DFT results

1. F6Mg2Sr (P-31m, #162): r2SCAN meta-GGA avg. Bader charge (Sr) 1.76 e, avg. Bader charge (Mg) 1.79 e, avg. Bader charge (F) -0.89 e
2. Br7Pb3Rb (C2/m, #12): r²SCAN+rVV10 avg. Bader charge (Rb) 0.87 e, avg. Bader charge (Pb) 1.21 e, avg. Bader charge (Br) -0.64 e
3. ScRuSn (I4/mmm): r2SCAN meta-GGA avg. Bader charge (Sc) 1.55 e, avg. Bader charge (Ru) -1.05 e, avg. Bader charge (Sn) -0.50 e
4. MgMo3S4 (P-1, #2): r2SCAN meta-GGA avg. Bader charge (Mg) 1.70 e, avg. Bader charge (Mo) 0.95 e, avg. Bader charge (S) -1.14 e
5. BaRhPdSn2 (I-4m2): r2SCAN meta-GGA avg. Bader charge (Ba) 1.32 e, avg. Bader charge (Rh) -0.78 e, avg. Bader charge (Pd) -0.71 e, avg. Bader charge (Sn) 0.09 e
6. C26H26N2S4 (P1, #1): r²SCAN+rVV10 avg. Bader charge (C) 0.01 e, avg. Bader charge (H) 0.03 e, avg. Bader charge (N) -1.04 e, avg. Bader charge (S) 0.22 e
7. IrLaP2Pd (P4/nmm, #129): r2SCAN meta-GGA avg. Bader charge (La) 1.64 e, avg. Bader charge (Ir) -0.62 e, avg. Bader charge (Pd) -0.27 e, avg. Bader charge (P) -0.38 e
8. Au6PdZn2 (C2/m, #12): r2SCAN meta-GGA avg. Bader charge (Pd) 0.06 e, avg. Bader charge (Au) -0.22 e, avg. Bader charge (Zn) 0.62 e
9. O10Re2Yb3 (C2/m, #12): r2SCAN meta-GGA avg. Bader charge (Yb) 2.08 e, avg. Bader charge (Re) 2.72 e, avg. Bader charge (O) -1.17 e
10. As6Ca3Ce2Th (C2/m, #12): r²SCAN+rVV10 avg. Bader charge (Ca) 1.44 e, avg. Bader charge (Ce) 1.67 e, avg. Bader charge (Th) 2.00 e, avg. Bader charge (As) -1.61 e
11. C2Hf4InSe (P-6m2, #187): r2SCAN meta-GGA avg. Bader charge (Hf) 1.71 e, avg. Bader charge (In) -0.94 e, avg. Bader charge (C) -2.30 e, avg. Bader charge (Se) -1.31 e
12. 3C-BaO3Os: r2SCAN meta-GGA avg. Bader charge (Ba) 1.59 e, avg. Bader charge (Os) 1.98 e, avg. Bader charge (O) -1.19 e
13. HfTiIn2 (P4/mmm): r2SCAN meta-GGA avg. Bader charge (Hf) 0.82 e, avg. Bader charge (Ti) 0.85 e, avg. Bader charge (In) -0.83 e
14. InLi6Tl3 (P21/m, #11): r2SCAN meta-GGA avg. Bader charge (Li) 0.85 e, avg. Bader charge (Tl) -1.25 e, avg. Bader charge (In) -1.37 e
15. BaSi2Sr3 (Pmc21, #26): r2SCAN meta-GGA avg. Bader charge (Ba) 1.12 e, avg. Bader charge (Sr) 1.26 e, avg. Bader charge (Si) -2.45 e
16. Ag2CSc2 (R-3m, #166): r2SCAN meta-GGA avg. Bader charge (Sc) 1.63 e, avg. Bader charge (Ag) -0.52 e, avg. Bader charge (C) -2.22 e
17. CoSn2Zr6 (P-62m, #189): r2SCAN meta-GGA avg. Bader charge (Zr) 0.95 e, avg. Bader charge (Co) -2.25 e, avg. Bader charge (Sn) -1.73 e
18. CaF8Na2Np (I-4m2, #119): r²SCAN+U avg. Bader charge (Na) 0.91 e, avg. Bader charge (Ca) 1.70 e, avg. Bader charge (Np) 2.83 e, avg. Bader charge (F) -0.79 e
19. AsBiHf2 (P63/mmc, #194): r2SCAN meta-GGA avg. Bader charge (Hf) 1.56 e, avg. Bader charge (Bi) -1.24 e, avg. Bader charge (As) -1.87 e
20. GeLa2Si2 (C2/m, #12): r2SCAN meta-GGA avg. Bader charge (La) 1.36 e, avg. Bader charge (Ge) -0.92 e, avg. Bader charge (Si) -0.90 e
21. Ga12Mg6Nb (R-3, #148): r2SCAN meta-GGA avg. Bader charge (Mg) 1.51 e, avg. Bader charge (Nb) 0.73 e, avg. Bader charge (Ga) -0.82 e
22. C12H34Cl6O14Tb2 (P-1, #2): r²SCAN+rVV10 avg. Bader charge (Tb) 2.28 e, avg. Bader charge (H) 0.33 e, avg. Bader charge (C) 0.48 e, avg. Bader charge (O) -1.21 e, avg. Bader charge (Cl) -0.74 e
23. La2Pt3Ga6 (P-62m): r2SCAN meta-GGA avg. Bader charge (La) 1.65 e, avg. Bader charge (Pt) -1.49 e, avg. Bader charge (Ga) 0.20 e
24. V4Mn5Ru (P4/mmm): r2SCAN meta-GGA avg. Bader charge (V) 0.59 e, avg. Bader charge (Mn) -0.31 e, avg. Bader charge (Ru) -0.82 e